MgLa2Y (space group P4mm), (110) surface, 5.2 Å film by DFT-r2SCAN -> surface energy γ 0.8 J/m^2
tetragonal Al2Se4Zn (space group I-42m), (101) surface plane, t_film = 14.6 Å by DFT-r2SCAN -> surface energy γ 0.6 J/m^2
orthorhombic HRbS (space group Cmcm), (100) surface plane, t_film = 9.8 Å by DFT-r2SCAN -> surface energy γ 0.2 J/m^2
orthorhombic PdPt2Ta (space group Pmmn), (001) surface plane, t_film = 14.5 Å by r2SCAN+SOC -> surface energy γ 1.9 J/m^2
hexagonal Ag3Au3Ga (space group P6_3/m), (10-11) surface plane, t_film = 7.6 Å by MS-B86bl (remark: doubtful: it includes the strain energy of another functional's geometry) -> surface energy γ 1.0 J/m^2
tetragonal Ni3Sc2Y (space group P4/mmm), (110) surface plane, t_film = 9.0 Å by HSE12s (remark: doubtful: it includes the strain energy of another functional's geometry) -> surface energy γ 1.2 J/m^2
tetragonal MoZr5 (space group P4/mmm), (101) surface plane, t_film = 6.4 Å by DFT-PBEsol -> surface energy γ 1.9 J/m^2
V3Cr2 (space group I4/mmm), (001) surface, 7.3 Å film by DFT-PBEsol -> surface energy γ 2.9 J/m^2
rhombohedral Al4Cu3 (space group R-3m), (11-20) surface plane, t_film = 4.2 Å by r2SCAN+D3(BJ) -> surface energy γ 1.6 J/m^2
monoclinic IrRhW (space group P2_1/m), (010) surface plane, t_film = 8.7 Å by MACE-MPA-0 (machine-learned potential) -> surface energy γ 2.5 J/m^2
tetragonal CaZn5Zr4 (space group P4/mmm), (110) surface plane, t_film = 9.5 Å by PET-OMAD-S (machine-learned potential) -> surface energy γ 1.4 J/m^2
rhombohedral Co3Cu (space group R-3m), (11-20) surface plane, t_film = 7.4 Å by DFT-r2SCAN -> surface energy γ 2.4 J/m^2
TaFe2Pt (space group I-4m2), (100) surface, 5.6 Å film by optB88-vdW (remark: doubtful: it includes the strain energy of another functional's geometry) -> surface energy γ 2.9 J/m^2
rhombohedral N3Y4 (space group R-3m), (11-20) surface plane, t_film = 3.5 Å by DFT-PBEsol -> surface energy γ 1.2 J/m^2
Pd2AuSn4 (space group C2/m), (110) surface, 3.7 Å film by DFT-PBEsol -> surface energy γ 0.8 J/m^2
tetragonal AgCd2GaSe4 (space group I-42m), (100) surface plane, t_film = 12.0 Å by MACE-MPA-0 (machine-learned potential) -> surface energy γ 0.5 J/m^2